Simulation summary

According to HSE06 hybrid DFT, interstitial chromium (Crᵢ) diffusion in β-Si₃N₄ (path: the lowest for long-range travel along one line, charge +1) (remark: the supercell may bias an open shell's anisotropy; not checked against measurements) has a lowest principal value of the elastic dipole difference, saddle point minus orientation-averaged ground state (positive = expansive) of -0.5 eV, an intermediate principal value of the saddle-point elastic dipole tensor relative to the orientation-averaged ground state (positive = expansive) of 0.4 eV and a largest eigenvalue of ΔPij = Pij(saddle) − ⟨Pij(ground state)⟩ averaged over orientations (positive for lattice expansion) of 0.4 eV.

According to HSE06 on r2SCAN geometries, an O atom (neighbours Ga at 2.04 Å (which has 5 O), In at 2.08 Å (5 O), Zn at 2.17 Å (5 O), In at 2.21 Å (5 O); 3.84 Å from the defect) at an O vacancy holding one H (charge +1; as H on metal; the missing O was bonded to 2 In and 1 Ga; nearest metals Ga at 1.9 Å, In at 2.3 Å, In at 2.6 Å, Zn at 2.8 Å and In at 3.1 Å) in amorphous InGaZnO₄ generated with a cooling rate of 270 K/ps (remark: such values missed their lab check; a learned potential made the glass) has a ¹⁷O C_Q of -2.31 MHz and an EFG tensor asymmetry of 0.76.

According to PBEsol on r2SCAN+rVV10 geometries, wurtzite Al₀.₈₇₅Sc₀.₁₂₅N, 180° domain wall, (112̄0) wall plane (armchair-type inversion domain boundary, one disorder realization with 240 sites) (remark: not checked against measurements) has an areal energy density of the domain wall of 254 mJ/m² and an average Peierls-type barrier for one-step motion of a flat domain wall of 243 mJ/m².

At the r2SCAN+rVV10 with HSE06 band edges + a hydrogenic model with r2SCAN's band mass level, C on Sb's site in AlSb [F-43m] (remark: spin-orbit coupling matters here, and is left out; this method missed its lab check) shows an acceptor level (0/−1) above Ev of 0.06 eV and an acceptor level (0/−1) below Ec of 1.70 eV.

According to ωB97M-V//ωB97X-D3(BJ), the gas-phase dissociation C2H5F → CH3CHF + H (parent molecule: fluoroethane) (remark: not checked against measurements) has a 0 K bond dissociation energy of 4.18 eV.

At the ωB97M-V//ωB97X-D3(BJ) level, the reaction CHF=CH(g) → CHFC(g) + H(g) (parent molecule: 2-fluorovinyl radical) (remark: not checked against measurements) shows a 0 K bond dissociation energy of 3.95 eV.

According to harmonic transition-state theory on RPBE//rev-vdW-DF2, *CCHCHCHCHC → *CCHCHCCHC + *H over Ru(0001) has a log₁₀ of the forward rate constant kf (s⁻¹) at 200 °C of 8.0, a log₁₀ of the forward rate constant kf (s⁻¹) at 300 °C of 8.9, a log₁₀ of the forward rate constant kf (s⁻¹) at 400 °C of 9.6 and a 300 °C reverse rate constant per site at unit coverages, log10(k/s⁻¹) of 5.7.

At the B2GP-PLYP-D3(BJ)//ωB97X-D3(BJ) level, ion-pair production in the gas phase (e + B(SiCl₃)Cl₂ → BCl₂⁺ + SiCl₃⁻ + e) (remark: not checked against measurements) shows an Eth (thermochemical, 0 K) of 8.16 eV.

At the CCSD(T) with measured sublimation enthalpies and rev-vdW-DF2's formation energy of the solid level, the reaction 2 Rh(acac)(CO)2(g) + 11 AlH3(N(CH3)3)(g) → Rh2Al9(s) + 2 AlH2(acac)(g) + 11 N(CH3)3(g) + 4 CO(g) + 29/2 H2(g) (acac: acetylacetonate) shows a ΔrH(298 K) of -5.96 eV.

According to RPBE//rev-vdW-DF2, the reaction Rh(CH2CHCHCH2)Cp(g) + 19 O3(g) → Rh(s) + 9 CO2(g) + 9/2 H2(g) + 19 O2(g) + H2O(g) (remark: this method missed its lab check, putting depositions too far uphill) has a reaction energy without zero-point or thermal corrections of -66.58 eV, a reaction free energy ΔG(T = 200 °C, pi = 1 bar for each gas) of -75.79 eV, a reaction free energy ΔG(T = 300 °C, pi = 1 bar for each gas) of -77.63 eV and a reaction free energy ΔG(T = 400 °C, pi = 1 bar for each gas) of -79.44 eV.

At the r2SCAN meta-GGA level, interstitial ruthenium in GaN (remark: the spin is unsure; a lower state may be missing) shows an unpaired electron count at charge +3 of 1, an unpaired electron count at charge +2 of 0.0, an unpaired electron count at charge +1 of 1, an unpaired electron count at charge -1 of 1, a Ru local moment for q = +3 (PAW sphere) of 0.65 Bohr magnetons and a Ru local moment for q = -1 (PAW sphere) of 0.70 Bohr magnetons.

According to HSE06-D3(BJ)//r2SCAN+rVV10 with a ωB97M-V cluster correction, the reaction SbH3(g) → SbH2* + H* (dissociative adsorption) at two bonded surface atoms (bare Si and bare Si) on otherwise hydrogen-terminated Si(110) surface (cell cross-section 1.25 nm² parallel to the surface) (remark: r2SCAN+rVV10 missed its lab check on barriers) has an activation barrier from the adsorbed state of 0.26 eV, a transition-state energy relative to the separated reactants of -0.32 eV and a reverse activation barrier Ea(rev) of 2.54 eV.